When the reaction Hf* + 4 F* + 2 HNMe2(g) → Hf vacancy + HfF2(NMe2)2(g) + 2 HF(g) at a top Hf atom (originally bonded to 6 F) on amorphous HfOF$_2$ model (1.39 nm^2 surface supercell) is calculated with RPBE//r²SCAN+rVV10 (remark: r2SCAN+rVV10 missed its lab check on which materials etch; one site of one small amorphous model), the ΔE$_{rxn}$ per atom removed (overall reaction) is 3.20 eV.
When the reaction Zr* + 4 F* + 4 Zn(C2H5)2(g) → Zr vacancy + Zr(C2H5)4(g) + 4 ZnF(C2H5)(g) at a top Zr atom (originally bonded to 6 F; already out on the surface, 6.4 Å from its lattice site) on fluorinated monoclinic ZrO2(-111), with 18.0 F per nm² (in a rebuilt form of the surface, 1.33 nm² cell) is calculated with r²SCAN+rVV10 (remark: this method missed its lab check on which materials etch; the surface has many rebuilt forms, and lower ones may exist; the surface is metastable, as it has a lower form), the ΔE$_{rxn}$ per atom removed (overall reaction) is 7.55 eV.
When the reaction Zn* + 2 Cl* + Htfac(g) → Zn vacancy + ZnCl(tfac)(g) + HCl(g) (tfac = trifluoroacetylacetonate) at a top Zn atom (originally bonded to 4 Cl) on δ-ZnCl$_2$(100) surface (1.82 nm^2 surface supercell) is calculated with RPBE//r²SCAN+rVV10 (remark: r2SCAN+rVV10 missed its lab check on which materials etch), the ΔE$_{rxn}$ per atom removed (overall reaction) is 1.54 eV.
We ran RPBE//r²SCAN+rVV10 on the reaction Al* + 3 F* + 2 CO(g) → Al vacancy + AlF3(CO)2(g) at a top Al atom (originally bonded to 6 F) on (01$\bar{1}$2) surface of α-AlF$_3$ at its hexacoordinate site (1.92 nm^2 surface supercell) (remark: not checked against measurements) and found that its ΔE$_{rxn}$ per atom removed (overall reaction) is 2.61 eV.
When the reaction Fe* + 2 Cl* + HI(g) → Fe vacancy + FeClI(g) + HCl(g) at a top Fe atom (originally bonded to 5 Cl) on FeCl$_2$(10$\bar{1}$4) (1.50 nm^2 surface supercell) is calculated with RPBE//r²SCAN+rVV10 (remark: r2SCAN+rVV10 missed its lab check on which materials etch; includes a rearrangement of the surface; its electronic state is in doubt; the vacancy's form may be peculiar to r2SCAN+rVV10), the ΔE$_{rxn}$ per atom removed (overall reaction) is 0.08 eV.
We ran RPBE//r²SCAN+rVV10 on the etch reaction MgF2(s) + 2 THF(g) → MgF2(THF)2(g) of bulk MgF2 in P42/mnm (remark: only r2SCAN+rVV10 has a lab check's verdict) and found that its ΔE$_{rxn}$ per atom removed (overall reaction) is 1.39 eV.
We ran RPBE//r²SCAN+rVV10 on the reaction Ga* + 3 F* + 3 HCOOH(g) → Ga vacancy + Ga(HCOO)3(g) + 3 HF(g) at a top Ga atom (originally bonded to 6 F) on GaF3(01-12) at its sixfold site (2.01 nm² cell) (remark: r2SCAN+rVV10 missed its lab check on which materials etch) and found that its ΔE$_{rxn}$ per atom removed (overall reaction) is 1.96 eV.
We ran rev-vdW-DF2//r²SCAN+rVV10 on the reaction Hf* + 4 F* + 4 CH4(g) → Hf vacancy + Hf(CH3)4(g) + 4 HF(g) at a top Hf atom (originally bonded to 6 F) on HfF$_4$($\bar{1}$11) (1.78 nm^2 surface supercell) (remark: r2SCAN+rVV10 missed its lab check on which materials etch) and found that its ΔE$_{rxn}$ per atom removed (overall reaction) is 11.97 eV.